PBE+U run on LiCrSi₂O₆ (C2/c), ferromagnetic (001) sheets with alternating magnetization finished: magnetic moment per atom = 0.00 μB/atom
r2SCAN meta-GGA run on Pd₂PtNi₅ (Cmmm) finished: magnetic moment per atom = 0.63 μB/atom
GGA-PBEsol run on MnFeSb (P6̄2m) finished: magnetic moment per atom = 1.50 μB/atom
GGA-PBE run on RbNiCl3 (P63/mmc) finished: magnetic moment per atom = 0.40 μB/atom
GGA-PBE run on NaTiNI (R3m) finished: magnetic moment per atom = 0.23 μB/atom
DFT-LDA run on Rh₃Co₇ (P3m1), (0001) biaxial strain, ε = +2% finished: magnetic moment per atom = 1.20 μB/atom
GGA-PBE run on La₂CrCo₂Ga₅ (Ibam) finished: magnetic moment per atom = 0.00 μB/atom
GGA-PBEsol run on Fe₅Pd (P3̄m1), lattice fixed to that of Fe₅Ni finished: magnetic moment per atom = 2.19 μB/atom
PBE+U run on RbNa₂CoO₃ (Pmmn) finished: magnetic moment per atom = 0.00 μB/atom
GGA-PBE run on MgMnSeTe (Pm), -1% axial strain in the [001] direction finished: magnetic moment per atom = 0.00 μB/atom
WC run on MnBi₂Te₄, two-dimensional crystal, biaxial in-plane strain ε = +1.5% finished: magnetic moment per atom = 0.71 μB/atom
RPBE run on Mn₆AgZnN₂ (P4/mmm), +2% axial strain in the [110] direction finished: magnetic moment per atom = 1.11 μB/atom
GGA-PBE run on PdCo₂ (Immm) finished: magnetic moment per atom = 1.26 μB/atom
SCAN run on RuTaO₄ (Cmmm) finished: magnetic moment per atom = 0.17 μB/atom
DFT-LDA run on HfVO₄ (Pc), FM state finished: magnetic moment per atom = 0.17 μB/atom
vdW-DF2 run on manganese(II) bromide (P3̄m1) (remark: not the ground state) finished: magnetic moment per atom = 1.67 μB/atom
DFT-LDA run on Zn3Mn (Pm-3m) (remark: not the ground state) finished: magnetic moment per atom = 0.46 μB/atom
revTPSS run on barium iron niobate (P4/mmm), (001) biaxial strain, ε = +1.5% (remark: not the ground state) finished: magnetic moment per atom = 0.43 μB/atom
rSCAN run on Ca₂TiMoO₆ (I4/m), lattice fixed to that of Sr₂TiMoO₆ (remark: doubtful) finished: magnetic moment per atom = 0.20 μB/atom
GGA-PBEsol run on Ir₂FeSn (Fm3̄m) finished: magnetic moment per atom = 0.90 μB/atom
GGA-PBE run on PdPt2Ni (Pmmm), -1.2% uniaxial strain along [010] finished: magnetic moment per atom = 0.43 μB/atom
GGA-PBE run on Fe₁₄CoNi (Cmmm), (001) biaxial strain, ε = -1% finished: magnetic moment per atom = 2.28 μB/atom
GGA-PBE run on MnB₈C₆ (Imma) finished: magnetic moment per atom = 0.26 μB/atom
HSE06 hybrid DFT run on Hf2NbTiO8 (I-42m) finished: magnetic moment per atom = 0.08 μB/atom
HSE06 hybrid DFT run on CuCrHfSe₄ (P2/m), +1% axial strain in the [001] direction finished: magnetic moment per atom = 0.43 μB/atom
GGA-PBEsol run on TiAlO3 (R3c), +2% uniaxial strain along [1-100] finished: magnetic moment per atom = 0.20 μB/atom
WC run on magnetite (Fe3O4) (Fd-3m), at 8 GPa finished: magnetic moment per atom = 0.56 μB/atom [experiment: Fe3O4 (inverse spinel, Fd-3m) at ambient pressure: saturation moment per atom 0.586 μB (low temperature)]
rev-vdW-DF2+U run on FePS3 (C2/m) finished: magnetic moment per atom = 0.80 μB/atom
PBEsol+U run on CaMnF₄ (I4/mcm), (001) biaxial strain, ε = -1.2% finished: magnetic moment per atom = 0.83 μB/atom
r2SCAN meta-GGA run on TaMnMoP3 (R3) finished: magnetic moment per atom = 0.46 μB/atom
DFT-LDA run on 1T-chromium disulfide finished: magnetic moment per atom = 0.68 μB/atom
r2SCAN meta-GGA run on MoGeO₄ (Cmmm) finished: magnetic moment per atom = 0.00 μB/atom